DFT results

Calculations on niobium trialuminide (I4/mmm) (D0₂₂ structure, hydrostatic tension) with DFT (r2SCAN) yield a σ_hyd (tensile, mean linear strain 0.8%) of 3.12 GPa, a σ_hyd (tensile, mean linear strain 2%) of 7.20 GPa, a σ_hyd (tensile, mean linear strain 4%) of 12.6 GPa, a σ_hyd (tensile, mean linear strain 6%) of 16.7 GPa, a σ_hyd (tensile, mean linear strain 8%) of 19.6 GPa and a σ_hyd (tensile, mean linear strain 10%) of 21.5 GPa. With hybrid DFT (HSE06), we obtain for the Si_B–Si_B complex in boron nitride (F-43m) (charge +1, spin 1/2, about C2v symmetry, nucleus: N with 4 B at 1.57 to 1.58 Å, 2.93 Å from the atom with the most spin) a N_p↑ − N_p↓ in the atom's PAW sphere of 0.006 electrons.